K<sub>2</sub>TaSbO<sub>6</sub> (space group P4/mmm), N<sub>O</sub> center (next to 1 Sb and 1 Ta), 8.33% N by optB88-vdW -> net μ<sub>spin</sub> per cell 1 μ_B, largest atomic spin magnetic moment 0.463 μ_B
NiFeSb (space group R3m), Co<sub>Ni</sub> center, 1 in 8 by vdW-DF (remark: doubtful: the moment doesn't fit the electron count, so bands are partly filled on this k-mesh) -> net μ<sub>spin</sub> per cell 0.733 μ_B, largest atomic spin magnetic moment 2.981 μ_B
Al<sub>5</sub>PAs<sub>4</sub> (space group R3m), P<sub>i</sub>[0] center, 30-atom cell by DFT-PBEsol (remark: doubtful) -> net μ<sub>spin</sub> per cell 0.228 μ_B, largest atomic spin magnetic moment 0.031 μ_B
beta-manganese(IV) oxide (space group P4<sub>2</sub>/mnm), O<sub>i</sub>[0] center, 24-atom cell by DFT-HSE06 -> net μ<sub>spin</sub> per cell 0.000 μ_B, largest atomic spin magnetic moment 2.547 μ_B